Simulation summary

Crystal	Symmetry	Case	Method	Remark	Result
RhAl	Pm-3m, No. 221	vacancy-mediated Cu diffusion, on the Rh sublattice, in a pair with one Rh vacancy	PBEsol on r2SCAN geometries	the same calculation in r2SCAN missed its lab check; an upper bound	Q at fixed vacancy concentration 3.39 eV
Al<sub>2</sub>O<sub>3</sub> (amorphous, 7.2 surface F per nm²)	-	Si atom (bonded to H and 3 Cl) of intact adsorbed SiHCl3, adsorption density 0.90 nm⁻²	r2SCAN ΔSCF on r2SCAN+rVV10 geometries	its lab check passed, but had no case like this; one small patch, and a learned potential made the glass; the surface is metastable, as it has a lower form; at best metastable, as a reacted form is lower	BE(Si 2p3/2) relative to E<sub>vac</sub> of the surface prior to adsorption (single-line experimental calibration) 109.64 eV
amorphous In-Ga-Zn-O (In:Ga:Zn = 5:1:6)	-	Zn atom (bonded to 4 O; 3.92 Å from the defect) at an O vacancy holding one H (charge -1; as H on metal; the missing O was bonded to 3 In and 1 Zn; nearest metals Zn at 1.7 Å, In at 1.9 Å, In at 2.7 Å, Zn at 3.1 Å and In at 3.2 Å)	r²SCAN	not checked against measurements; a learned potential made the glass; metals trap two of the electrons, and in HSE06 such forms are almost never as stable as charge +1; without the cell's charged background, about 0.2 eV higher per unit of positive charge; with the core hole its sign may differ	Zn 1s binding energy shift in the initial-state approximation, relative to the Zn mean in the pristine film -0.27 eV; initial-state chemical shift of the Zn 1s XPS binding energy from the same atom's defect-free value 0.03 eV
clean cubic TaN(100) in a distorted geometry	-	C atom (bonded to 2 F and C, and to Ta of the surface; C-F 1.37 to 1.47 Å, C-C 1.51 Å, C-surface Ta 2.28 Å) of intact adsorbed hexafluorobutadiene, adsorption density 0.65 nm⁻²	r2SCAN on r2SCAN+rVV10 geometries	the thin slab distorts; the surface is metastable, as it has a lower form; at best metastable, as a reacted form is lower	ground-state q<sub>Bader</sub>(C) 0.80 e; final-state partial charge on C from Bader analysis, including the charge of the core hole 0.06 e; screening electrons gained by the adsorbate with the core hole (Bader count, which overstates charge transfer) 0.80